Within DFT (r2SCAN), CsZnSb2 (P21/c) is found to have a mass density of 4.71 g/cc, an energy relative to the most stable decomposition products of 51 meV atom⁻¹ and a cohesive energy per atom of 2.16 eV/atom.

Within DFT-PBEsol, Tc2MoHf3Ge3 (Amm2) is found to have a mass density of 11.86 g/cc and a total density of states (TDOS) at E_F of 0.53 per eV per atom.